Simulation summary

MoPd₄ (I4/m) by LDA (VWN) => DOS within ~0.2 eV of EF 0.838 states/eV per atom
In₂BiTe (P4/mmm), using the In₂BiSe cell parameters by r2SCAN => DOS within ~0.2 eV of EF 0.312 states/eV per atom, ⟨vF⟩ 10.78 10⁵ m/s
WIr₂ (C2/m), using the WCo₂ cell parameters by HISS => DOS within ~0.2 eV of EF 0.438 states/eV per atom
NbMo₆ (Fmmm) by HSEsol => DOS within ~0.2 eV of EF 0.417 states/eV per atom